DFT results

gas-phase dissociation Mo(EtCp)H2 → MoH2 + EtCp / PBE0-D3(BJ)//ωB97X-D3(BJ) (remark: not checked against measurements) / bond dissociation energy (BDE) at 0 K: 3.36 eV
the gas-phase dissociation AsH2(CF3) → AsH(CF3) + H / r2SCAN-D4//ωB97X-D3(BJ) (remark: not checked against measurements) / bond dissociation energy (BDE) at 0 K: 3.07 eV
gas-phase dissociation BBr3(py) → BBr3 + pyridine, py: pyridine / ωB97M-V//ωB97X-D3(BJ) (remark: not checked against measurements) / bond dissociation energy (BDE) at 0 K: 1.24 eV
the gas-phase dissociation SnCl3(OH) → SnCl3 + OH / PBE0-D3(BJ)//ωB97X-D3(BJ) (remark: not checked against measurements) / bond dissociation energy (BDE) at 0 K: 3.44 eV
vapor-phase elimination of atomic I from CuI₂ to give CuI / CCSD(T)//ωB97X-D3(BJ) (remark: not checked against measurements) / bond dissociation energy (BDE) at 0 K: 1.50 eV
vapor-phase elimination of atomic O from COBr to give CBr / r2SCAN-D4//ωB97X-D3(BJ) (remark: not checked against measurements) / bond dissociation energy (BDE) at 0 K: 7.67 eV
gas-phase dissociation GeMe2(NH2) → GeMe2 + NH2 / PBE0-D3(BJ)//ωB97X-D3(BJ) (remark: not checked against measurements; a structure keeps a stray imaginary mode) / bond dissociation energy (BDE) at 0 K: 2.57 eV
vapor-phase CoCl₂(AsH₃) splitting into neutral CoCl₂ and AsH₃ fragments / PBE0-D3(BJ)//ωB97X-D3(BJ) (remark: not checked against measurements) / bond dissociation energy (BDE) at 0 K: 0.60 eV